formula  space group  theory  remark  ratio of bulk modulus to shear modulus  compressional wave velocity [km s⁻¹]  shear wave velocity [km s⁻¹]  average sound velocity [km s⁻¹]  Debye temperature [K]  minimum lattice thermal conductivity [W/(m·K)]
Zn2SeS  R3m, no. 160  r²SCAN  -  2.18  4.91  2.62  2.93  315  0.74
BiSrSe3  C2/m, no. 12  r2SCAN+rVV10  -  2.75  3.01  1.49  1.67  157  0.33
RhRuSrGe2  I-4m2, no. 119  r²SCAN  metallic, and in good metals electrons carry most of the heat  1.50  4.73  2.81  3.11  347  0.81
KSrB5O9  P21/c  r²SCAN  -  1.88  5.38  3.00  3.34  437  1.2